First-principles data

a regular Si atom (as a self-trapping site) near the interface of La-doped HfO2/SiO2 on Si(001), 0.6 Å into the amorphous HfO2 from interface 2, the first interface of SiO2 with HfO2, at a site bonded to 4 O; TASK (remark: one site in one model; shallow levels aren't counted); stable charge state throughout the Si band gap 0.00 e
O-vacancy center plus extra H in the near-interface region of the SiO2/Si(001) structure, 1.1 Å into the amorphous SiO2 from interface 1; r²SCAN (remark: one site in one model; shallow levels aren't counted); stable charge state throughout the Si band gap 1 e
P_Si near the Si4O5N2/Si(001) interface, 7.7 Å into the Si from interface 1; HSE (remark: one site in one model; shallow levels aren't counted); stable charge state throughout the Si band gap 1 e
interstitial O near the interfaces of the Hf0.5Zr0.5O2/SiO2 stack on Si(001), 6.5 Å into the Si from interface 1, the upper (001) face of Si against SiO2, bonded to 2 Si at charge 0; HISS (remark: one site in one model; shallow levels aren't counted); stable charge state throughout the Si band gap 0.00 e